Simulation summary

r²SCAN+rVV10 predicts that SrErInCl6 (space group P-31c) (remark: 4f levels left out) has an energy above the convex hull of 56 meV per atom and a density of 3.38 g/cc.